Computed values

ωB97M-V//ωB97X-D3(BJ) run on gas-phase electron-impact dissociative ionization e + RuCl₃Br → RuCl₂Br⁺ + Cl + 2e (remark: not checked against measurements; a ground state's spin is unsure) finished: 0 K thermochemical limit for the reaction = 11.96 eV
B2GP-PLYP-D3(BJ)//ωB97X-D3(BJ) run on gas-phase dissociative ionization e⁻ + HfCl3(NHtBu) → HfCl2(NHtBu) + Cl⁺ + 2 e⁻ (remark: not checked against measurements) finished: 0 K thermochemical limit for the reaction = 18.25 eV